Simulation summary

PBE0-D3(BJ) run on gas-phase reaction SbCl3(NH2Me) → SbCl3 + MeNH2 finished: length of the Sb-N bond to the dissociating ligand before dissociation = 2.594 Å, summed Wiberg-Mayer bond order to the departing ligand = 0.24, compliance-based force constant of the bond that breaks = 34 N/m, Bader charge of the leaving ligand in the reactant = 0.09 e, electronic dissociation energy to unrelaxed fragments = 69 kJ/mol